Simulation summary

Crystal; Case; Theory; Remark; E_sol(Be) per Be, wurtzite BeO absorbed, monoclinic ZrO₂ expelled [eV per Be]
a free-standing (101) film of 6 cation layers cut from tetragonal (P42/nmc) ZrO2; indexed on a 3.6 × 3.6 × 5.2 Å cell, bare, doped with 1 Be for Zr and 1 O vacancy per 45 Å² cell, dopants in the outermost cation layer; one-shot HSE06 on r2SCAN+rVV10 orbitals and geometries; not checked against measurements; 0.840